Calculated properties

compound & symmetry & system & method & calculated electronic band gap [eV] \\
\hline
KHI2 & I4/mcm & - & HSE12s & 4.69 \\
trigonal Ni2PdCo & P3m1 & (11-20) surface, 3.9 Å slab & HSE06 & 0.00 \\
tetragonal Zn2AuNi3 & P4/mmm & - & vdW-DF-cx & 0.00 \\
orthorhombic SrBaSi & Pnma & - & LAK & 0.30 \\
monoclinic SnPb4SSe4 & C2/m & (010) surface, 6.4 Å slab & HSE06 & 0.00 \\
tetragonal HfNi2Ge2 & I4/mmm & (100) surface, 5.7 Å slab & HISS & 0.00 \\
Ti5PtZn2 & I4/mmm & (100) surface, 3.8 Å film & HSE06 & 0.00 \\
monoclinic BeSnPbSe3 & P21/m & - & HSE06 & 0.53 \\